First-principles data

At the PET-OMat-S (machine-learned potential) level, In2SnS (I-42d) (remark: without LO-TO splitting) shows a highest Γ-point phonon frequency of 207 cm⁻¹.

At the PBEsol level, MgHfPtZn (F-43m) (pressure: 15 GPa) (remark: without LO-TO splitting) shows a highest Γ-point phonon frequency of 316 cm⁻¹.

At the PBEsol level, AuAg2 (C2/m) (biaxial ε∥ = -1.5%, (001) plane) shows an atomic volume of 16.6 A^3/atom.

According to r2SCAN+D3(BJ), InSbSeTe2 (C2/m) has a lowest zone-center optical phonon frequency (negative if imaginary) of 39.50 cm⁻¹.

At the PET-OMat-S (machine-learned potential) level, YTiN2 (R-3m) (remark: without LO-TO splitting) shows a highest Γ-point phonon frequency of 560 cm⁻¹.

At the LDA level, Cs2NaInH6 (Fm-3m) shows a calculated direct gap Eg,dir of 1.019 eV.

According to r2SCAN, TiNbAlC (P-3m1) has a basal-plane resistivity due to electron-phonon scattering at 300 K of 14.31 μΩ·cm, a phonon contribution to the c-axis resistivity at 300 K of 116.1 μΩ·cm, an electron-phonon mass enhancement parameter λ of 0.198 and a mean free path le of conduction electrons at 300 K of 12.02 nm. As measured, TiNbAlC (P63/mmc) has a resistivity of 78 μΩ cm (300 K).

At the Stillinger-Weber (force field) level, CdZn6Te7 (R3m) (remark: without LO-TO splitting) shows a highest Γ-point phonon frequency of 276 cm⁻¹.

At the PBEsol level, YRhH6 (R-3m) shows a compression modulus of 84 GPa.

According to PBEsol+DMFT, Mg3HfTi2Ir3Al3 (Imm2) has a maximum long-time d-shell magnetic moment in the paramagnetic phase of 0.000 μB and a max. d-shell μ_inst of 1.635 μB.

At the SevenNet-l3i5 (machine-learned potential) level, Sr2Cu (I4/mmm) shows an atomic volume of 35.4 A^3/atom.

At the PBEsol level, MnPd2Pb (Fm-3m) (biaxial ε∥ = -1.2%, (001) plane) shows a net magnetization of 1.04 Bohr magnetons per atom.

At the PET-OMat-S (machine-learned potential) level, CGe13 (I-4m2) shows a polycrystalline shear modulus in the Voigt-Reuss-Hill approximation of 44.18 GPa, an isotropic Young's modulus in the Voigt–Reuss–Hill (VRH) scheme of 107.1 GPa, a single-crystal elastic constant C11 of 126.8 GPa, a single-crystal elastic constant C12 of 21.81 GPa, a single-crystal elastic constant C13 of 38.87 GPa and a single-crystal elastic constant C33 of 106.0 GPa.

At the PET-OMAD-S (machine-learned potential) level, KGeP (P63mc) shows a compression modulus of 38 GPa.

At the PBEsol level, Ge3Si11 (I-4m2) shows a formation energy from the elements of 0.01 eV per atom.

According to GFN1-xTB (tight binding), Ga2Al2As3Sb (C2) (-1% biaxial strain in the (001) plane) has a lowest zone-center optical phonon frequency (negative if imaginary) of 38.47 cm⁻¹.